Calculated properties

formula	symmetry	case	method	result
As3InO9	Cc	-	r²SCAN	theoretical density 4.20 g cm⁻³; energy above the convex hull of competing phases 22 meV/atom; atomisation energy per atom 4.18 eV/atom
Hf2MoAl3	P63/mmc	-	r²SCAN	formation energy per atom -0.4 eV/atom
FeRh2Zn	P4/mmm	V(Fe)⁰ defect	r²SCAN	ΔM_tot per vacancy -4.3 μB
Al16Cu15InS16Te16	P1	spin-paired calculation	B3LYP	mean atomic volume 24 Å³ per atom
O8ScTi3	P-1	-	r2SCAN+U	G 49 GPa; modulus of elasticity 134 GPa
BiNa2O6Sb	P2_1/c	-	r²SCAN	theoretical density 6.49 g cm⁻³; atomisation energy per atom 3.89 eV/atom
Lu2Se4Zn	P-3m1	V(Se)⁰ defect	r2SCAN+rVV10	ΔM_tot per vacancy 0.00 μB
C3MoReRh2Ti2	P6_3mc	(0001)-oriented surface, slab: large	RPBE	RPBE E_ad(H2O) -0.21 eV; RPBE E_ad(NH3) -0.66 eV; difference in adsorption energies ΔΔE_ads(H2O − NH3) at the RPBE level 0.45 eV
HfLu2O4S	R-3m	-	r²SCAN	computed minimum direct band gap 4.01 eV
ordered Mg0.75Cd0.25Te	P-43m	(100)-oriented surface	r2SCAN+rVV10	surface energy per unit area 0.6 J/m²
Be2Hf2PbTe2	Cmmm	-	r2SCAN+rVV10	formation energy per atom -0.5 eV/atom
Mg17Sb4Te11	Imm2	-	r2SCAN+rVV10	compression modulus 38 GPa